DFT results

crystal, symmetry, theory, remark, mixing energy relative to GeSi2O6 and SnSi2O6 in the C2 structure [meV per atom]
SnGeSi4O12, C2, SevenNet-0 (machine-learned potential), doubtful: the cell and its end members may not have kept one structure, 2.226